Simulation summary

Compound & Case & Method & Remark & Initial-state In 1s binding-energy shift (relative to its element's mean in the defect-free film) [eV] & Initial-state In 1s binding-energy shift (relative to the same atom without the defect) [eV] \\
\hline
amorphous indium-zinc oxide (2:1 In:Zn) & In atom (neighbours O at 2.07, 2.07, 2.20, 2.23, 2.35 and 2.38 Å; nearest metal Zn at 3.21 Å; 2.74 Å from the defect) at interstitial H (charge +1; as a hydroxyl; nearest metals In at 2.6 Å, Zn at 2.6 Å, In at 2.7 Å, In at 3.1 Å and In at 3.2 Å) & r²SCAN & not checked against measurements; a learned potential made the glass; includes a lasting rearrangement of the glass; without the cell's charged background, about 0.2 eV higher per unit of positive charge; with the core hole its sign may differ & -0.01 & 0.30 \\
amorphous In$_2$O$_3$ (a-In$_2$O$_3$) & In atom (bonded to 5 O and 1 H; to 6 O without the defect; 2.14 Å from the defect) at an O vacancy holding one H (charge +1; as H on metal; the missing O was bonded to 3 In; nearest metals In at 1.9 Å, In at 2.3 Å, In at 2.4 Å, In at 3.4 Å and In at 4.0 Å) & r²SCAN & not checked against measurements; a learned potential made the glass; without the cell's charged background, about 0.2 eV higher per unit of positive charge; with the core hole its sign may differ & 0.45 & 0.43 \\
amorphous InGaZnO_x (In/Ga/Zn molar ratio 4/2/3) & In atom (bonded to 5 O; 3.09 Å from the defect) at interstitial H (charge -1; as a hydroxyl; nearest metals Ga at 2.2 Å, Zn at 2.2 Å, Ga at 2.5 Å, Zn at 2.6 Å and In at 3.1 Å) & r²SCAN & not checked against measurements; a learned potential made the glass; metals trap two of the electrons, and in HSE06 such forms are almost never as stable as charge +1; includes a lasting rearrangement of the glass; without the cell's charged background, about 0.2 eV higher per unit of positive charge; with the core hole its sign may differ & -0.36 & -0.37 \\
amorphous InGaZnO$_4$ quenched at 3 K/ps & In atom (neighbours O at 2.05, 2.10, 2.14, 2.25 and 2.29 Å; H at 1.97 Å; nearest metal Ga at 2.96 Å; 1.97 Å from the defect) at an O vacancy holding two H (charge 0; as two H on metals; the missing O was bonded to 3 In and 1 Zn; nearest metals Zn at 1.9 Å, In at 2.2 Å, In at 2.2 Å, In at 2.3 Å and Ga at 3.1 Å) & r²SCAN & not checked against measurements; a learned potential made the glass; with the core hole its sign may differ & -0.18 & 0.32 \\
amorphous In-Ga-Zn oxide (In:Ga:Zn = 2:1:1) & In atom (neighbours O at 2.07, 2.10, 2.15, 2.19 and 2.40 Å; nearest metal Zn at 3.31 Å; 3.0 Å from the defect) at interstitial H (charge +1; as a hydroxyl; nearest metals Zn at 2.3 Å, Zn at 2.3 Å, In at 2.6 Å, Ga at 2.8 Å and In at 3.0 Å) & r²SCAN & not checked against measurements; a learned potential made the glass; without the cell's charged background, about 0.2 eV higher per unit of positive charge; with the core hole its sign may differ & 0.67 & 0.38 \\
amorphous In-Ga-Zn oxide (In:Ga:Zn = 5:1:6) & In atom (bonded to 6 O; 2.87 Å from the defect) at interstitial H (charge -1; as H on metal; nearest metals Zn at 1.7 Å, Zn at 1.7 Å, Zn at 1.8 Å, In at 2.9 Å and Zn at 3.3 Å) & r²SCAN & not checked against measurements; a learned potential made the glass; usually not the lowest form at this charge; includes a lasting rearrangement of the glass; without the cell's charged background, about 0.2 eV higher per unit of positive charge; with the core hole its sign may differ & -0.18 & 0.02 \\
amorphous InGaZnO_x (In/Ga/Zn molar ratio 5/1/3) & In atom (bonded to 5 O; to 6 O without the defect; 2.54 Å from the defect) at an O vacancy holding one H (charge +1; as H on metal; the missing O was bonded to 2 In and 2 Zn; nearest metals Zn at 1.7 Å, In at 2.5 Å, In at 2.7 Å, Zn at 2.8 Å and Ga at 3.1 Å) & r²SCAN & not checked against measurements; a learned potential made the glass; includes a lasting rearrangement of the glass; without the cell's charged background, about 0.2 eV higher per unit of positive charge; with the core hole its sign may differ & -0.11 & 0.09 \\
amorphous In-Ga oxide (In:Ga = 1:1) & In atom (bonded to 5 O; 3.52 Å from the defect) at an O vacancy (charge +2; the missing O was bonded to 1 In and 3 Ga; nearest metals In at 2.0 Å, Ga at 2.3 Å, Ga at 2.5 Å, Ga at 2.6 Å and Ga at 2.9 Å) & r²SCAN & not checked against measurements; a learned potential made the glass; without the cell's charged background, about 0.2 eV higher per unit of positive charge; with the core hole its sign may differ & 0.11 & -0.23 \\